First-principles data

## ordered BeSiP1.5As0.5 (C2, monoclinic)
mBJ results
theoretical E_g^dir: 1.875 eV

## Cs3TaO2S2 (Imm2), at 0.5 GPa
PBEsol results
theoretical band gap: 3.1 eV

## ordered ZnS0.5Te0.5 (P3m1, trigonal), +1% uniaxial strain along [11-20]
r2SCAN results
V/N: 24 A^3/atom

## VRuO4 (Cmmm, orthorhombic), on the lattice of TaRuO4
mBEEF results
near-Fermi-level density of states (DOS, window half-width ≈ 0.2 eV): 0.584 states/eV per atom
spin polarization around the Fermi energy: -49.39 %
maximum site-projected spin moment: 1.461 μ_B

## Ag2CuAsO4 (I-4, tetragonal)
MS2 results
remark: doubtful: it includes the strain energy of another functional's geometry
enthalpy of formation: -0.6 eV/atom

## WVO4 (Imm2, orthorhombic)
r2SCAN results
maximum site-projected spin moment: 1.922 μ_B

## ordered In0.25Ga0.625Al0.125P (P3m1, trigonal)
MS0 results
V/N: 22 A^3/atom

## TiWS3Se (P3m1, trigonal)
HSE06+D3(BJ) results
enthalpy of formation: -1.1 eV/atom

## Ba2Au2Sn (Immm, orthorhombic), -3% biaxial strain in the (100) plane
PBEsol results
V/N: 28 A^3/atom

## magnesium cyanamide (MgCN2) (R-3m, rhombohedral), +3% uniaxial strain along [0001]
r2SCAN results
theoretical E_g^dir: 5.033 eV

## AuNCO (P21/m, monoclinic)
mBJ results
theoretical band gap: 2.8 eV

## ScAuF6 (R-3, rhombohedral)
r2SCAN results
enthalpy of formation: -2.5 eV/atom